First-principles data

- aqueous cleavage of the Si-Cl bond of Si(SiH3)3-Cl (a cluster model of silicon after a halogen's etch) by water (helped by F⁻), 3 further explicit waters, etchant at 1 mol/L, direct path with no adduct: ωB97M-V/SMD//B3LYP-D4 (remark: this method missed its lab check; another of the molecules may react from a side branch more easily; rough, as its top isn't a saddle) gas-phase electronic part of the Gibbs energy barrier at 25 °C -68.1 kJ/mol, continuum solvation part of the Gibbs energy barrier at 25 °C 41.6 kJ/mol, zero-point part of the Gibbs energy barrier at 25 °C 7.0 kJ/mol, thermal enthalpy part of the Gibbs energy barrier at 25 °C 0.0 kJ/mol, entropic (-TΔS) part of the Gibbs energy barrier at 25 °C 55.6 kJ/mol